Simulation summary

Zr4O4TeS3 in I4mm / rev-vdW-DF2 (remark: doubtful: the cell and its end members may not have kept one structure) / energy of mixing from ZrOTe and ZrOS in the P4/nmm structure: 77.68 meV/atom